Computed values

largely disordered Zn3Zr on amorphous ZrO2 with 4.5 O/nm² between them was studied in r²SCAN with HSE06 band edges (remark: a learned potential made the glass; doubtful), where its p-SBH equals 4.095 eV.
IrO2 on AlGaN2(0001) was studied in r²SCAN with HSE06 band edges (remark: this method failed its lab check), where its n-SBH equals 2.08 eV and its p-SBH equals 2.11 eV.
Within r²SCAN with HSE06 band edges, LuB2 on Si (110) (remark: this method failed its lab check) is found to have an n-SBH of 0.50 eV and a p-SBH of 0.62 eV.
Within r²SCAN, Rh on InAs (001) is found to have an areal energy density of the interface of 0.28 J m⁻².
Within r²SCAN+rVV10, C2/c Y2GeO5(20-1) on F-43m GaP(110) is found to have an interface separation energy of 0.91 J m⁻², a d_min (film–substrate) of 1.83 Å and a potential step due to the interface dipole of -0.70 eV.
Pbca PdS2(001) on Pnma YScO3(100) was studied in r²SCAN+rVV10 with HSE06 band edges, where its valence band offset ΔEv (positive if lower in the substrate) equals 1.83 eV and its conduction band offset ΔEc (positive if lower in the substrate) equals -3.56 eV.
Within r²SCAN+rVV10 with HSE06 band edges, the I41/amd YSi2 (001)/Pnma GaO2H (100) interface (remark: this method failed a lab check: a barrier's change between two metals on one substrate) is found to have an n-SBH of 0.56 eV and a p-SBH of 4.96 eV.
Within r²SCAN+rVV10 with HSE06 band edges, the Im-3m Li (110)/Imma Zn2SnO4 (010) [spinel (110)] interface (remark: this method failed a lab check: a barrier's change between two metals on one substrate) is found to have an n-SBH of -0.20 eV and a p-SBH of 3.02 eV.
Within r²SCAN with HSE06 band edges, crystalline NbC deposited on amorphous HfSiO4, with 4.5 interfacial O atoms per nm² (remark: a learned potential made the glass; doubtful) is found to have a p-SBH of 4.508 eV.
the Ga0.8125In0.1875P–Al0.125Ga0.875As0.4375P0.5625 heterointerface, coherently strained to (001)-oriented Ga0.8125In0.1875P was studied in HSE06 + SOC, where its conduction band offset ΔEc (positive if lower in the first layer) equals 0.015 eV, its valence band offset ΔEv (positive if lower in the second layer) equals -0.181 eV, its calculated energy gap of the first layer equals 2.201 eV and its calculated energy gap of the second layer equals 2.035 eV.
Within r²SCAN, crystalline Mo3Nb deposited on amorphous ZrO2, with 2 interfacial O atoms per nm² (remark: a learned potential made the glass; this method failed its lab check) is found to have a Φm,eff of 3.904 eV.
Within r²SCAN+rVV10, P-1 HfZrO4 (001) grown on Im-3m Fe (110) (remark: this method missed its lab check) is found to have an out-of-plane static permittivity of the film's bulk crystal of 15.5 and a surface-normal component of the film material's bulk electronic dielectric tensor of 4.53.
Within r²SCAN+rVV10 with HSE06 band edges, Ni (111) in contact with Ta3N5 (110) (pseudobrookite type) is found to have an n-SBH of 0.42 eV.
Within r²SCAN+rVV10 with HSE06 band edges, Ir (111) in contact with HfGeO4 (001) (scheelite type) is found to have an n-SBH of 2.63 eV.
R-3m PdCoO2 (0001) grown on Pm-3m YbPd (111) was studied in r²SCAN+rVV10, where its interface separation energy equals 4.49 J m⁻², its d_min (film–substrate) equals 2.21 Å and its junction contact potential equals 5.33 eV.
Within r²SCAN, ScP on AlGaN2 (10-10) is found to have an areal energy density of the interface of 1.55 J m⁻².
I-42m Cu2CdSnTe4(101) on I-42d AgGaTe2(101) was studied in r²SCAN+rVV10 with HSE06 band edges, where its valence band offset ΔEv (positive if lower in the substrate) equals 0.30 eV and its conduction band offset ΔEc (positive if lower in the substrate) equals -0.25 eV.
Pnnm Ti2Se (010) grown on P63mc InN (10-10) was studied in r²SCAN+rVV10 (remark: this method failed a lab check: work of separation), where its interface separation energy equals 3.68 J m⁻².
the Fm-3m Mg2Si (111)/R3m InGaZnO4 (11-20) interface was studied in r²SCAN+rVV10 with HSE06 band edges, where its valence band offset ΔEv (positive if lower in the substrate) equals 2.88 eV and its conduction band offset ΔEc (positive if lower in the substrate) equals 0.43 eV.
Within HSE06 + SOC, the In0.1875Al0.3125Ga0.5As–AlAs heterointerface, coherently strained to (001)-oriented AlAs is found to have a conduction band offset ΔEc (positive if lower in the first layer) of -0.023 eV, a valence band offset ΔEv (positive if lower in the second layer) of 0.476 eV, a calculated energy gap of the first layer of 1.540 eV and a calculated energy gap of the second layer of 1.992 eV.
Within r²SCAN, Pt5Ga3 on InAlAs2 (001) is found to have an areal energy density of the interface of 0.49 J m⁻².
Within r²SCAN, Ru on InAlP2 (110) is found to have an areal energy density of the interface of 1.02 J m⁻².
monolayer ZrSe3 on a HfN (100) electrode was studied in r²SCAN+rVV10 with HSE06 band edges (remark: the sheet didn't stay whole; this method failed a lab check: a barrier's change between two contacts, against spectra), where its n-SBH equals 0.261 eV and its p-SBH equals 0.963 eV.
crystalline Hf3W deposited on amorphous Al2O3, with 7 interfacial O atoms per nm² was studied in r²SCAN with HSE06 band edges (remark: a learned potential made the glass; doubtful), where its p-SBH equals 5.279 eV.
Within r²SCAN, CaMg2 on AlGaN2 (0001) is found to have an areal energy density of the interface of 0.43 J m⁻².
I41/amd Zr9S2 (001) grown on R-3c Al2O3 (01-12) was studied in r²SCAN+rVV10 (remark: this method failed a lab check: work of separation), where its interface separation energy equals 2.16 J m⁻².
Within r²SCAN+rVV10, CuZn(110) on B-ended TaB2(0001) (aluminium diboride structure) is found to have a work of interfacial separation per unit area of 2.58 J m⁻², a W_adh (upper limit 2 × metal surface energy) of 2.58 J m⁻², a wetting angle of 53 ° and an interlayer distance at the interface of 1.92 Å.
Ni3In on amorphous ZrO2 was studied in r²SCAN with HSE06 band edges (remark: a learned potential made the glass; doubtful), where its p-SBH equals 3.85 eV.
Within r²SCAN+rVV10, Pm-3m PrCd (111) grown on P-3m1 HfS2 (0001) (remark: this method failed a lab check: work of separation) is found to have an interface separation energy of 1.53 J m⁻².
Within r²SCAN+rVV10, the F-43m ZnSe (110)/P-4m2 Ga2AsP (100) [zincblende (110)] interface, coincidence cell 3 (remark: this method missed its lab check) is found to have a valence band offset ΔEv (positive if lower in the substrate) of -0.73 eV and a conduction band offset ΔEc (positive if lower in the substrate) of -0.34 eV.
Within r²SCAN+rVV10, I-42d CuInTe2 (110) grown on F-43m CdSe (110) is found to have an interface separation work (W_sep) of 0.92 J m⁻², a closest approach of atoms across the junction of 2.39 Å and an interface dipole barrier of -0.17 eV.
Within r²SCAN, YIn on Si(110) is found to have an areal energy density of the interface of 0.00 J m⁻².